MoO(C6H6)* → Mo(C6H6)* + O* on Mo(321) was studied in harmonic transition-state theory on optB88-vdW//rev-vdW-DF2 (remark: the same calculation in rev-vdW-DF2 missed its lab check on barriers; only an estimate, as no saddle converged), where its log10 of the forward rate constant in s⁻¹ (200 °C) equals 5.5, its log10 of the forward rate constant in s⁻¹ (300 °C) equals 6.8, its log10 of the forward rate constant in s⁻¹ (400 °C) equals 7.7 and its log10 of the backward rate constant in s⁻¹ (300 °C, per site at unit coverages) equals 8.7.